First-principles data

α-quartz silica, substitutional Zr impurity at the Si site complexed with a substitutional S impurity at the O site, charge 0, atom: Zr with 3 O at 1.93 to 1.94 Å and 1 S at 2.40 Å, part of the defect | PBEsol ΔSCF on r2SCAN geometries (remark: such values missed their lab check, which had only other elements) | Zr 3d XPS chemical shift vs. Zr on the Si site (q = 0): -0.31 eV